DFT results

Formula & Symmetry & System & Functional & Remark & Formation enthalpy [eV] \\
\hline
C$_4$O$_4$Pb & I4$_1$/amd & V$_{\mathrm{C}}^{×}$ defect (3-fold site), 36-atom cell, from the pure elements & rev-vdW-DF2 & doubtful: it includes the strain energy of another functional's geometry & 1.83 \\
K$_3$O$_9$PbTa$_2$ & P$\bar{3}$m1 & Ta$_{\mathrm{i}}^{×}$ defect, 30-atom cell, from the pure elements & HSE06 hybrid DFT & doubtful: it includes the strain energy of another functional's geometry & -6.23 \\
MgS$_5$TeZn$_5$ & P3m1 & Zn$_{\mathrm{i}}^{×}$ defect, 48-atom cell, from the pure elements & r²SCAN+D3(BJ)-ATM & - & 2.11 \\
SbSe$_8$V$_4$ & I$\bar{4}$m2 & neutral vanadium antisite on the Se site (7-fold site), 26-atom cell, from the pure elements & MACE-MPA-0 (machine-learned potential) & doubtful: a label or description may not fit the structure that was computed & 0.97 \\
HfPd$_5$Zn & P4/mmm & Zn$_{\mathrm{Hf}}^{×}$ defect, 28-atom cell, from the pure elements & HSE06 hybrid DFT & doubtful: it includes the strain energy of another functional's geometry & 2.68 \\
CaSe$_8$Y$_6$ & Fm$\bar{3}$m & B$_{\mathrm{i}}^{×}$ defect, 60-atom cell, from the pure elements & MACE-MPA-0 (machine-learned potential) & - & 2.55 \\
GaIn$_2$Mg$_6$ & P$\bar{6}$2m & C$_{\mathrm{i}}^{×}$ defect, 27-atom cell, from the pure elements & HSE06 hybrid DFT & doubtful: it includes the strain energy of another functional's geometry & 2.37 \\
Hf$_4$STe$_9$Zr & - & V$_{\mathrm{Te}}^{×}$ defect (site 7 of 9) in a sheet, 30-atom cell, from the pure elements & PET-MAD-S 1.6 (machine-learned potential) & - & 2.42 \\
Sr2ZnGeN & P-1 & neutral Zn vacancy, 30-atom cell, from the pure elements & PET-MAD-S 1.6 (machine-learned potential) & - & -0.07 \\
In3Ga2Al3As8 & Cm & neutral Ga-on-In antisite (site 3 of 3), 48-atom cell, from the pure elements & r2SCAN meta-GGA & - & -0.27 \\
CGaHf$_2$ & R$\bar{3}$m & V$_{\mathrm{Hf}}^{×}$ defect, 28-atom cell, from the pure elements & GGA-PBEsol & - & 5.37 \\
Ta6CoSn2 & P31m & neutral Ta-on-Sn antisite, 27-atom cell, from the pure elements & r²SCAN+SOC & doubtful: it includes the strain energy of another functional's geometry & 1.25 \\
AlPd$_5$Ta & P4/mmm & V$_{\mathrm{Pd}}^{×}$ defect (12-fold site), 28-atom cell, from the pure elements & PET-MAD-S 1.6 (machine-learned potential) & - & 2.15 \\
NNi$_3$Pd & C2/m & V$_{\mathrm{Ni}}^{×}$ defect (site 2 of 3), 30-atom cell, from the pure elements & HSE06 hybrid DFT & doubtful: it includes the strain energy of another functional's geometry & 0.76 \\
ordered Ir$_3$In$_{0.5}$Al$_{0.5}$ & P4/mmm & V$_{\mathrm{In}}^{×}$ defect, 32-atom cell, from the pure elements & GGA-PBEsol & - & 2.19 \\
Mg3Y3PtCuAl & P3 & neutral Y interstitial, 27-atom cell, from the pure elements & r²SCAN+rVV10 & doubtful: it includes the strain energy of another functional's geometry & 2.86 \\
Ag$_3$Pd & P6$_3$/mmc & Pd$_{\mathrm{Ag}}^{×}$ defect, 24-atom cell, Pd-rich & GGA-PBEsol & - & 0.00 \\
La$_5$Tl$_3$ & C2/c & Tl$_{\mathrm{i}}^{×}$ defect, 32-atom cell, Tl-rich & DFT-LDA & doubtful: it includes the strain energy of another functional's geometry & 0.65 \\
MnO2 & Pnnm & neutral F interstitial, 24-atom cell, from the pure elements & TM & doubtful: it includes the strain energy of another functional's geometry & 2.91 \\
AlGaZr & Pnma & Al$_{\mathrm{Zr}}^{×}$ defect, 24-atom cell, from the pure elements & SevenNet-l3i5 (machine-learned potential) & - & 1.89 \\
C$_4$MoTi$_6$V & R3m & neutral vanadium interstitial, 24-atom cell, from the pure elements & GGA-PBEsol & - & 3.93 \\
antiperovskite Rb3AuO & Pm-3m & neutral Ar interstitial, 40-atom cell, from the pure elements & rev-vdW-DF2 & doubtful: it includes the strain energy of another functional's geometry & 0.69 \\
Au$_4$Ca$_2$Ga$_3$Mg & P$\bar{4}$m2 & Au$_{\mathrm{Ga}}^{×}$ defect (4-fold site), 30-atom cell, from the pure elements & GGA-PBEsol & - & 0.15 \\
Cu$_3$MgSr$_3$ & P2$_1$/m & V$_{\mathrm{Sr}}^{×}$ defect (6-fold site), 28-atom cell, from the pure elements & PET-OMat-S (machine-learned potential) & - & 1.64 \\